Computed values

1. β′-molybdenum trioxide(10-2) slab: r2SCAN meta-GGA E_surf 0.65 J m⁻²
2. triclinic Ba4Sr2Y3Sb3O18(1-10) slab (No. 1): r2SCAN meta-GGA E_surf 1.15 J m⁻²
3. hexagonal scandium tin nitride (Sc3SnN2) (No. 194), (20-21) face: r2SCAN meta-GGA E_surf 1.43 J m⁻²
4. tetragonal thallium tetracyanoborate (TlBC4N4) (No. 88), (114) face: r2SCAN+rVV10 E_surf 0.24 J m⁻²